{"compound": "rhombohedral Bi2Se4Sn", "space_group": "R-3m", "method": "r2SCAN+rVV10", "shear modulus μ [GPa]": 22.5, "elastic modulus [GPa]": 56.3, "Poisson ratio (ν)": 0.25, "ρ [g/cm^3]": 7.11, "hydrostatic bulk modulus [GPa]": 35.0, "A^U": 1.4}
{"compound": "monoclinic HfMn9Ti2", "space_group": "C2/m", "method": "r²SCAN", "mean atoms-in-molecules (AIM) basin volume for Hf [Å3]": 15.8, "mean atoms-in-molecules (AIM) basin volume for Ti [Å3]": 11.7, "mean atoms-in-molecules (AIM) basin volume for Mn [Å3]": 15.1}
{"compound": "triclinic P3RhSi3", "space_group": "P1", "method": "r2SCAN shifted to the HSE06 gap", "calculated excess of the optical onset over the energy gap [eV]": 0.32, "direct absorption onset at α = 10 μm⁻¹ [eV]": 1.94, "absorption coefficient at 589 nm from direct transitions [per μm]": 24, "ideal solar cell efficiency for a 0.5 μm thick absorber with direct absorption only [%]": 23.2}
{"compound": "monoclinic ordered In0.5Al0.5F3", "space_group": "C2/m", "method": "r2SCAN+rVV10", "energy above the ground-state hull [meV per atom]": 80, "cohesive energy of the solid [eV/atom]": 4.76, "ρ [g/cm^3]": 4.49}